## surface reaction CH3CH(CH3)CH(CH3)CH3_ads → CH3CH(CH3)C(CH3)CH3_ads + H_ads on single-crystal Ru(10-11)
rev-vdW-DF2 results
C-H distance in the transition state (breaking bond): 1.55 Å
magnitude of the transition state's imaginary frequency (rigid slab): 903 cm-1
net Bader charge on the adsorbate in the transition state: -0.12 e
zero-point correction to the forward barrier: -0.15 eV

## surface reaction (CH3)3CN_ads → CH3C(CH2)(CH3)N_ads + H_ads on single-crystal Mo(111)
rev-vdW-DF2 results
C-H distance in the transition state (breaking bond): 1.54 Å
magnitude of the transition state's imaginary frequency (rigid slab): 835 cm-1
net Bader charge on the adsorbate in the transition state: -1.35 e
zero-point correction to the forward barrier: -0.18 eV